MACE-MPA-0 (machine-learned potential) run on tetragonal AlInLa2O2Sr4 [No. 139] (remark: without LO-TO splitting) finished: top zone-centre optical mode = 272 1/cm
MS-PBEl run on rhombohedral ordered CaS0.5Se0.5 [No. 166], -0.75% uniaxial strain along [0001] finished: ΔE vs. the undeformed cell = 0.343 meV atom⁻¹, applied uniaxial stress (σ > 0 for tension) = -0.591 GPa
PBEsol run on wurtzite magnesium telluride, +3% biaxial strain in the (0001) plane, other dimensions held finished: ΔE vs. the undeformed cell = 14.62 meV atom⁻¹, mean in-plane stress σ∥ (positive = tensile) = 2.203 GPa
PET-OMAD-S (machine-learned potential) run on orthorhombic Cu3La6Ni [No. 38], +1% uniaxial strain along [010] finished: ΔE vs. the undeformed cell = 0.288 meV atom⁻¹, applied uniaxial stress (σ > 0 for tension) = 0.384 GPa
r2SCAN run on orthorhombic Sb2Sc3Se [No. 71], -3.6% uniaxial strain along [100] finished: longest Se bond length in the first coordination shell = 2.893 angstrom, avg. transverse strain εT = 1.010 %
PBEsol+SOC run on orthorhombic BrCl5Fr2Mn2 [No. 38], +2.4% uniaxial strain along [100] (remark: not the ground state) finished: largest local magnetic moment (spin contribution) = 4.430 Bohr magnetons, maximum on-site orbital magnetic moment (absolute value) = 0.003 Bohr magnetons
HSE06 run on trigonal ordered Zn0.5Hg0.5Te [No. 156] finished: calculated lowest direct band-gap energy E_dir = 0.818 eV
SevenNet-0 (machine-learned potential) run on Mg2YNbO6 [R3] finished: bulk modulus = 137 GPa